Calculations on C trapped at a vacancy of P in MoP [P-6m2] (C next to 6 Mo) with r2SCAN meta-GGA yield a d_min(C-Mo) of 2.35 Å and a C offset from the closest perfect-lattice P position (a vacancy) of 0.00 Å. Calculations on carbon trapped by the molybdenum vacancy in Mo3Al [Pm-3n, No. 223] (4 Mo and 2 Al around the carbon atom) with r2SCAN meta-GGA yield a d_min(C-Mo) of 2.06 Å, a d_min(C-Al) of 2.23 Å and a C offset from the closest perfect-lattice Mo position (a vacancy) of 1.11 Å.